Within PET-OMat-S+D3(BJ) (machine-learned potential), CaVI$_4$ (P2/m, #10) is found to have a bulk modulus B of 17 GPa. Within r²SCAN, CsKOsO$_4$ (I$\bar{4}$, #82) (constrained to the CsRbOsO$_4$ lattice) is found to have a bulk modulus B of 13 GPa. Within PET-OMat-S (machine-learned potential), CoCu2Pt2Pd4 (Imm2) is found to have a bulk modulus B of 173 GPa. Mg$_4$CrSTe$_4$ (I$\bar{4}$, #82) was studied in PET-OMat-S (machine-learned potential) (remark: doubtful: it relaxed to a cell whose proportions differ from the given one's by over 8%), where its bulk modulus B equals 38 GPa.